HSE06+D3(BJ) gives Hf4Se7Te in P3m1, trigonal (-4.5% equibiaxial strain in (0001)) a density of states N(E) averaged over approximately E_F ± 0.4 eV of 0.123 states/eV per atom. DFT-r2SCAN gives Hf2Zr2TiSe10 in R3m, rhombohedral a density of states N(E) averaged over approximately E_F ± 0.4 eV of 0.399 states/eV per atom. DFT-HSE06 predicts that Bi6GeTe3Se2 in C2/m, monoclinic has a density of states N(E) averaged over approximately E_F ± 0.4 eV of 0.458 states/eV per atom. vdW-DF-C09 predicts that HgGaC4N4S4 in I-4 has a density of states N(E) averaged over approximately E_F ± 0.4 eV of 0.196 states/eV per atom.